Simulation summary

rev-vdW-DF2 gives a single Mo adatom on bare tetragonal W2N(001), of the β-Mo2N type (remark: the surface is metastable, as it has a lower form) a distance to the closest W atom at the transition state for the easiest surface hop of 2.34 Å, a perpendicular height at the transition state for the most favourable hop, referenced to the clean surface's highest atom of 1.55 Å, a Bader partial charge at the lowest-barrier hop's transition state of 0.12 e and an abs(ms) of the adatom from Hirshfeld partitioning, saddle point of the lowest-barrier hop of 0.00 μ_B. r²SCAN+rVV10 predicts that an individual O atom on the (110) surface of W has an adatom–W bond length (shortest) at the most stable site of 2.05 Å, a height h at the preferred adsorption site, above the top atom of the clean surface of 1.21 Å, a Bader charge at the lowest-energy site of -1.17 e and an abs(μ_spin) on the adatom (Hirshfeld, lowest site) of 0.00 μ_B.